Simulation summary

With r2SCAN, we obtain for tungsten diffusion along the Σ11 (113)[11̄0] symmetric tilt grain boundary in face-centered cubic iridium (remark: this method missed its lab check) a migration barrier of the pair of substitutional W and a vacancy on Ir sites (along [1-10]) of 1.45 eV and a migration barrier of the pair of substitutional W and a vacancy on Ir sites (along [33-2]) of 2.86 eV.